Calculations on Ta₅Ge₃ (space group I4/mcm, tetragonal) (ε_biax = +2.4% in the (001) plane) with PET-MAD-S 1.6 (machine-learned potential) yield an E_strained − E_unstrained of 20.70 meV atom⁻¹ and a ⟨σ_∥⟩ (tension positive) of 8.368 GPa.
With PBE, we obtain for Ag₆GaBi (space group Pmm2, orthorhombic) ((001) plane strained biaxially by -2.25%, remaining dimensions unchanged) (remark: doubtful) an E_strained − E_unstrained of 10.50 meV atom⁻¹.
With PBE, we obtain for GaIn5N6 (space group P3m1) (+1.5% biaxial strain in the (11-20) plane) an E_strained − E_unstrained of 4.600 meV atom⁻¹ and a ⟨σ_∥⟩ (tension positive) of 3.325 GPa.
With PBEsol, we obtain for NiCu₉ (space group P-6m2, hexagonal) (ε_[11-20] = +2%, uniaxial) (remark: doubtful) an E_strained − E_unstrained of 2.790 meV atom⁻¹.
Calculations on LaPd2Ga3 (space group P6/mmm) (+1.2% biaxial strain in the (10-10) plane) with CHGNet 0.3.0 (machine-learned potential) yield an E_strained − E_unstrained of 0.580 meV atom⁻¹ and a ⟨σ_∥⟩ (tension positive) of 0.454 GPa.
With Stillinger-Weber (force field), we obtain for a sheet of Mo2S3Se (+1.5% uniaxial strain along a shortest lattice vector, other dimensions held) an E_strained − E_unstrained of 2.046 meV atom⁻¹ and a 2D uniaxial stress σ (positive in tension) of 1.482 N/m.
With r²SCAN, we obtain for Pb₂LaNbO₆ (space group Pmm2, orthorhombic) (ε_[001] = -3%, uniaxial) an E_strained − E_unstrained of 1.720 meV atom⁻¹ and a uniaxial normal stress (compression negative) of -1.026 GPa.
Calculations on indium mononitride (space group F-43m, cubic) (ε_[111] = -2%, uniaxial) with PBE yield an E_strained − E_unstrained of 4.062 meV atom⁻¹ and a uniaxial normal stress (compression negative) of -3.848 GPa.
Calculations on Ti₃IrSi₄ (space group Pm, monoclinic) (ε_biax = -0.5% in the (001) plane) with MACE-MPA-0 (machine-learned potential) yield an E_strained − E_unstrained of 0.430 meV atom⁻¹ and a ⟨σ_∥⟩ (tension positive) of -0.963 GPa.
With rev-vdW-DF2, we obtain for ordered Hf₀.₅Ti₀.₅S₂ (space group P-3m1, trigonal) (ε_biax = +2% in the (0001) plane) an E_strained − E_unstrained of 7.963 meV atom⁻¹ and a ⟨σ_∥⟩ (tension positive) of 3.155 GPa.
Calculations on Sb₄Se₃SI₄ (space group Pm, monoclinic) (+2% axial strain along [100] at fixed cross-section) with PET-OMAD-S+D3(BJ) (machine-learned potential) yield an E_strained − E_unstrained of 1.515 meV atom⁻¹ and a uniaxial normal stress (compression negative) of 0.846 GPa.
With MACE-MPA-0 (machine-learned potential), we obtain for Ti₃VAl₂C₂ (space group P3m1, trigonal) (ε_biax = +2% in the (0001) plane) an E_strained − E_unstrained of 10.41 meV atom⁻¹ and a ⟨σ_∥⟩ (tension positive) of 5.984 GPa.